DFT results

cubic AlF$_{3}$ in Pm$\bar{3}$m, +1.5% isotropic strain within the (111) plane by GW (G₀W₀@PBEsol) → theoretical electronic band gap 12.36 eV [measured: unstrained AlF3 (R-3c): band gap = 11.0 eV (approximate value)]
hexagonal Sn$_{2}$Mo in P6$_{2}$22, -1.6% isotropic strain within the (0001) plane by HSE06 → theoretical electronic band gap 0.74 eV
CaHI, sheet, on the lattice of CaHBr by PBE0@PBE → theoretical electronic band gap 5.32 eV
w-BN in P6$_{3}$mc, +3% isotropic strain within the (0001) plane by PBE0@PBE → theoretical electronic band gap 7.45 eV [measured: unstrained BN (h-BN, P63/mmc): band gap = 6.1 eV]